Computed values

Task: estimate the transition-state theory on r2SCAN+rVV10 result for the reaction [C6H6N]* + Ru(EtCp)2 → EtCp* + [C6H6N]Ru(EtCp) (Ru(EtCp)2 = bis(ethylcyclopentadienyl)ruthenium) at a full inhibitor layer of aniline (bound by aniline → C6H6N* + ½ H2; 3.5 per nm²), less one molecule per cell, on (2×1) oxygen-covered W(110) surface (½ ML in threefold sites) (surface cell area 1.70 nm², p = 10 Pa) (remark: not checked against measurements; a lower path may exist; an inhibitor lifts off the surface, over an unknown barrier; from a constrained structure, not a true saddle; the final products' energy is unknown; with estimated vibrations).
Answer: log10 of the net rate per site in s⁻¹ at 150 °C, for this reaction in the absence of competing ones -30.7, log10 of the net rate per site in s⁻¹ at 250 °C, for this reaction in the absence of competing ones -25.0 and log10 of the net rate per site in s⁻¹ at 350 °C, for this reaction in the absence of competing ones -21.1

Task: estimate the r2SCAN+rVV10 result for (1-ethyl-1,4-cyclohexadiene)(ethylbenzene)ruthenium adsorbed on amorphous SiO2 surface with a Si-CH3 density of 4.1 nm⁻² (1.45 nm² of surface per supercell) (remark: one patch of a glass that a learned potential made; the slab may have a lower form).
Answer: minimum H(molecule)–Si(surface) distance 3.03 Å and total Bader charge of the adsorbed molecule 0.02 e

Q: What does r2SCAN+rVV10 give for the reaction Ru(cymene)(chd) → C16H21Ru* + H* (by C-H scission; Ru(cymene)(chd) = (1,3-cyclohexadiene)(p-cymene)ruthenium) on TiN(111), with a full layer of O in the places of the next N, and H on one O in three (0.93 nm² cell)?
A: The H-O distance of the bond formed in the reaction, in the product geometry is 0.96 Å and the C-O distance of the bond formed in the reaction, in the product geometry is 1.38 Å.

Task: estimate the rev-vdW-DF2//r2SCAN+rVV10 result for the reaction [C2H4S2]H* + Ru(EtCp)2 → [C2H4S2]Ru(EtCp)* + EtCpH (Ru(EtCp)2 = bis(ethylcyclopentadienyl)ruthenium) at a full inhibitor layer of 1,2-ethanedithiol (bound by ethanedithiol → C2H5S2* + ½ H2; 6.1 per nm²), less one molecule per cell, on bare Cu(111) (1.48 nm² cell) (remark: not checked against measurements; a higher saddle may lie on the way; an unconfirmed saddle; the reference layer relaxed to a lower form).
Answer: ΔE‡ relative to the separated reactants 0.62 eV and activation energy Ea referenced to the adsorbed state 1.37 eV

Q: What does r2SCAN+rVV10 give for the reaction O-[C4H12NSi]* + Hf(NO3)4 → O-Hf(NO3)3* + [C4H12NSi]NO3 at a full inhibitor layer of bis(dimethylamino)dimethylsilane (bound by SiMe2(NMe2)2 + H* → SiC4H12N* + C2H7N; 1.7 per nm²) on OH-terminated amorphous HfO2 (6.7 OH nm⁻²) (1.19 nm² of surface per supercell) (remark: an unconfirmed saddle; one patch of a glass that a learned potential made)?
A: The Bader charge of the reacting Si atom at the transition state is 2.97 e and the Bader charge of the reacting Hf atom at the transition state is 2.69 e.

Q: What does transition-state theory on rev-vdW-DF2//r2SCAN+rVV10 give for bis(acetylacetonato)dicarbonylruthenium adsorbed on a full inhibitor layer of butanethiol (bound by BuSH → C4H9S* + ½ H2; 5.7 per nm²), less one molecule per cell, on bare Ru(0001) (1.57 nm² cell, gas at 10 Pa) (remark: not checked against measurements; with estimated vibrations)?
A: The log₁₀ of the equilibrium fractional surface coverage of the undissociated molecule at 250 °C, reactions excluded is -9.2.